r²SCAN+rVV10 gives Hg2Cd3SeS4 (space group I-4m2) a formation energy of -0.55 eV/atom.
DFT-r2SCAN predicts that orthorhombic Fe5Sn (space group Cmmm) has a formation energy of 0.05 eV/atom.
DFT-r2SCAN gives VWSi2 (space group Cmme) a formation energy of -0.33 eV/atom.
DFT-r2SCAN predicts that tetragonal Al2FeRu (space group P4/mmm) has a formation energy of -0.47 eV/atom.
DFT-r2SCAN gives monoclinic CuLa3O5 (space group P2_1/m) a formation energy of -3.13 eV/atom.
DFT-r2SCAN predicts that triclinic As2CaGe2 (space group P-1) has a formation energy of -0.34 eV/atom.
DFT-r2SCAN gives tetragonal Ag3GaO4Pd (space group P4/nmm) a formation energy of -0.60 eV/atom.
DFT-r2SCAN gives orthorhombic ordered Ge0.75Si0.25 (space group Pmna) a formation energy of 0.01 eV/atom.
DFT-r2SCAN predicts that Ti7CrGa8 (space group I4/mmm) has a formation energy of -0.45 eV/atom.
DFT-r2SCAN predicts that monoclinic La2Mg3N4 (space group P2_1/m) has a formation energy of -1.11 eV/atom.
DFT-r2SCAN gives orthorhombic Mn5Nb2Ti3 (space group Cmcm) a formation energy of -0.08 eV/atom.
r²SCAN+rVV10 predicts that cubic GeHfOs2 (space group Fm-3m) has a formation energy of -0.33 eV/atom.
DFT-r2SCAN gives monoclinic Cr2Ge3O9 (space group C2/c) a formation energy of -1.99 eV/atom.
DFT-r2SCAN gives monoclinic C3Cr5Mg2 (space group P2_1/m) a formation energy of 0.07 eV/atom.
r²SCAN+rVV10 gives orthorhombic FSe2Y (space group Cmcm) a formation energy of -2.16 eV/atom.
DFT-r2SCAN predicts that monoclinic Ge2Nb5 (space group P2_1/m) (NM calculation) has a formation energy of -0.44 eV/atom.